First-principles data

compound  case  method  remark  ionic contribution to the polarization based on formal charges [μC/cm²]
perovskite (CaTiO3)_8 containing 1 Ti-site Al and 1 O-site F  lowest arrangement found, stress-free, space group P1, pseudocubic axes a ≤ b ≤ c  DFT (LDA)  not checked against measurements; the cell is polar, so this may be a frozen ferroelectric's response; includes local shifts around the defects  4.0
Ba-alloyed SrTiO3 perovskite with 7 Ba on the Sr sublattice per 8 formula units  one quasi-random cell, stress-free, space group R3m, pseudocubic axes a ≤ b ≤ c  DFT (LDA)  not checked against measurements; the cell is polar, so this may be a frozen ferroelectric's response; omits the quantum motion that keeps real SrTiO3 non-polar; includes local shifts around the defects  16.5
perovskite (SrTiO3)_8 containing 1 Sr-site Na and 1 O-site F  lowest arrangement found, stress-free, space group Cm, pseudocubic axes a ≤ b ≤ c  DFT (PBEsol)  not checked against measurements; the cell is polar, so this may be a frozen ferroelectric's response; omits the quantum motion that keeps real SrTiO3 non-polar; includes local shifts around the defects  14.4
(Ba, Ta) co-doped anatase TiO2 (1 Ba_Ti + 2 Ta_Ti in 16 f.u.)  lowest arrangement found, stress-free, space group P1, the ideal anatase cell's axes a ≤ b  r2SCAN+rVV10  not checked against measurements; the cell is polar, so this may be a frozen ferroelectric's response; includes local shifts around the defects  4.5